SiO2 (I4/m) by HSE06 => frequency of the lowest Γ-point optical mode (negative values denote imaginary frequencies) 242.3 1/cm